Simulation summary

With WC, we obtain for TiNb2Ru6Al3 (I4/mmm, No. 139) a density of states within about 0.4 eV of the Fermi energy of 0.500 states/eV per atom.

Calculations on a zirconium-on-hafnium substitution in C14 HfMn2 (1 in every 12 substituted) with MS1 yield a density of states within about 0.4 eV of the Fermi energy of 1.015 states/eV per atom, a near-EF spin polarization of -32.50 %, a net spin magnetization integrated over the cell of 59.49 μ_B and a largest local magnetic moment (spin contribution) of 3.175 μ_B.

Calculations on a neutral zirconium antisite on the hafnium site (site 2 of 2) in Hf4ZrTiN6 (P3, No. 143) (36-atom simulation cell) with GGA-PBEsol yield a density of states within about 0.4 eV of the Fermi energy of 0.272 states/eV per atom.

Calculations on the neutral hydrogen interstitial in LiTcF6 (Fm-3m, No. 225) (32-atom simulation cell) with r²SCAN+rVV10 yield a density of states within about 0.4 eV of the Fermi energy of 0.969 states/eV per atom.

Calculations on Zr substituting for Hf (10-fold site) in Hf4Ni3P8 (P-4m2) (25% Zr) with rMS-RPBEl yield a density of states within about 0.4 eV of the Fermi energy of 0.390 states/eV per atom.

Calculations on CaIn2SnTe4 (P2/m, No. 10) with rev-vdW-DF2 yield a density of states within about 0.4 eV of the Fermi energy of 0.445 states/eV per atom.

With GGA-PBEsol, we obtain for a lead-on-tin substitution in MnZnSnO4 (Imma, No. 74) (1 in every 4 substituted) a density of states within about 0.4 eV of the Fermi energy of 0.214 states/eV per atom.

Calculations on a neutral nickel vacancy defect in VNi2Ga (P6_3/mmc, No. 194) (32-atom simulation cell) with GGA-PBEsol yield a density of states within about 0.4 eV of the Fermi energy of 0.780 states/eV per atom, a near-EF spin polarization of 3.69 %, a net spin magnetization integrated over the cell of 0.992 μ_B and a largest local magnetic moment (spin contribution) of 0.852 μ_B.

Calculations on Sr2Ca2MgZn3 (Fmmm) with HSE yield a density of states within about 0.4 eV of the Fermi energy of 0.621 states/eV per atom.

Calculations on Li substituting for Cu in γ-TiCu (P4/nmm) (25% Li) with WC yield a density of states within about 0.4 eV of the Fermi energy of 0.650 states/eV per atom.

With r²SCAN+SOC, we obtain for a neutral palladium vacancy defect (next to 6 Nb and 6 Pd) in Nb4Pd5 (I4/mmm, No. 139) (27-atom simulation cell) a density of states within about 0.4 eV of the Fermi energy of 0.784 states/eV per atom.

Calculations on Mo substituting for Sc in Sc2AsS (R-3m) (1 in 14) with GGA-PBEsol yield a density of states within about 0.4 eV of the Fermi energy of 0.363 states/eV per atom.